Co₂FeB (Pnma, #62) by r²SCAN => max. atomic moment 2.79 μB, magnetization 1.70 T, abs((N_↑ − N_↓)/(N_↑ + N_↓)) at EF 55 %, energetic preference for ferromagnetism over the lowest-lying alternative ordering 167 meV per magnetic atom
RbCrH4 (P4/mmm) by r²SCAN => magnetic moment per atom 0.00 μB per atom
MnBiS₂Br (C2/m, #12) by HSE => band gap narrowing due to parallel spin alignment (HSE06) 0.38 eV, HSE06 electronic gap with all magnetic moments aligned parallel 2.10 eV
Ba3P14 (P-1) by r2SCAN+rVV10 => calculated density 2.81 g/cc, ΔE vs. competing phases 83 meV per atom, cohesive energy per atom 3.86 eV/atom